DFT results

Nb4AlGeC2 (P-6m2) by HSE06 hybrid DFT -> heat of formation -0.66 eV atom⁻¹
Fr₄HfTe₄ (I-42m), (110) facet, 21.9 Å film by PET-MAD-S 1.6+D3(BJ) (machine-learned potential) -> surface energy σ 0.25 J/m²
GaAlGe, (110) slab, about 11 Å thick (on the ordered crystal's own axes), with Mg for the outermost Al by DFT (PBEsol) -> N(E) within ~0.2 eV of E_F 0.388 states/eV per atom
Al₅Si (P31m), Ga at the Si position, 1 in 12 by r2SCAN+SOC -> N(E) within ~0.4 eV of E_F 0.403 states/eV per atom
In3Al3P5Sb (Pm), Ga substituting for In (next to 4 P), 1 in 6 by HSE06 hybrid DFT (remark: doubtful: it includes the strain energy of another functional's geometry) -> energy of substitution -0.18 eV
TiNbZn₄ (F-43m), Ga at the Zn position, 1 in 16 by DFT (PBEsol) -> N(E) within ~0.4 eV of E_F 0.919 states/eV per atom
SrMgCu₂Si₂ (C2/m) by DFT (PBEsol) -> N(E) within ~0.4 eV of E_F 0.398 states/eV per atom
PtTiNb₂S₈ (P3m1), Hf at the Nb position (site 2 of 2), 1 in 8 by rVV10 -> N(E) within ~0.4 eV of E_F 0.394 states/eV per atom
Co2IrNi3GeSi5 (Pmm2) by revTPSS -> computed band-gap energy 0.00 eV
La₂Rh₂Pd (P4/mbm), (101) facet, 5.1 Å film by r2SCAN+SOC (remark: doubtful: it includes the strain energy of another functional's geometry) -> surface energy σ 1.06 J/m²
CaPS₃ (R-3), ultrathin sheet, 1 layer by DFT-LDA -> EA 4.29 eV
triclinic iridium ditelluride (P-1), Sb at the Te position (site 3 of 5), 1 in 30 by r2SCAN meta-GGA -> N(E) within ~0.4 eV of E_F 0.411 states/eV per atom